When Tl2AgBiF6 [P21/c] is calculated with HSE06, the theoretical bandgap is 4.02 eV.
We ran HSE06 on TmLuO$_{3}$ [R$\bar{3}$] (remark: 4f levels left out) and found that its theoretical bandgap is 5.95 eV.
When YHgBr$_{3}$ [P$\bar{3}$] is calculated with HSE06, the theoretical bandgap is 1.69 eV.
We ran HSE06 on Cu$_{2}$MgO$_{2}$ [P4$_{1}$2$_{1}$2] and found that its theoretical bandgap is 2.28 eV.
We ran LAK on chalcopyrite zinc silicon diphosphide and found that its theoretical bandgap is 2.01 eV. When it is measured, the band gap is 2.08 eV (300 K, pseudodirect, reflectance spectra).
We ran r2SCAN on Na$_{3}$PdO$_{2}$ [Ibam] and found that its theoretical bandgap is 0.00 eV.
We ran r2SCAN on RaOs$_{2}$O$_{6}$ [R3] and found that its theoretical bandgap is 0.13 eV.
We ran HSE06 on LiCuO$_{2}$ [C2/m] and found that its theoretical bandgap is 2.31 eV.
We ran r2SCAN on Li$_{4}$Ni$_{3}$AlO$_{8}$ [C2/m] and found that its theoretical bandgap is 0.00 eV.
When Mg$_{3}$Ni$_{2}$F$_{12}$ [R3] is calculated with r²SCAN+U, the theoretical bandgap is 1.67 eV.
We ran r2SCAN on Sc$_{2}$P$_{3}$ [Pmn2$_{1}$] and found that its theoretical bandgap is 0.00 eV.
When LiCuSe [F$\bar{4}$3m] is calculated with HSE06, the theoretical bandgap is 1.77 eV.